compound & case & method & remark & enthalpy relative to the separated reactants at 298 K [kJ mol⁻¹] \\
\hline
the reactant complex of the gas-phase abstraction Ru(C6H6)(chd) + Br → Ru(cyclo[CH2CHCHCHCHCH])(C6H6) + HBr & doublet; chd: 1,3-cyclohexadiene & PBE0-D3(BJ)//ωB97X-D3(BJ) & not checked against measurements & -124.2 \\
initial complex of Co(CH$_2$CHCH$_2$)(CO)$_3$ with Al(CH$_3$)$_3$ on the gas-phase ligand-exchange pathway to Co(CH$_3$)(CO)$_3$ + Al(CH$_2$CHCH$_2$)(CH$_3$)$_2$ & S = 0 & PBE0-D3(BJ)//ωB97X-D3(BJ) & not checked against measurements & -28.7 \\
product complex of the gas-phase ligand exchange MoH2Cp2 + TiCl4 → MoHCp2Cl + TiHCl3 & S = 0 & ωB97M-V//ωB97X-D3(BJ) & not checked against measurements & 18.4 \\
initial complex formed between TaI$_5$ and PH$_3$ in the gas phase before protolytic cleavage to Ta(PH$_2$)I$_4$ and HI & S = 0 & PBE0-D3(BJ)//ωB97X-D3(BJ) & not checked against measurements & -82.8 \\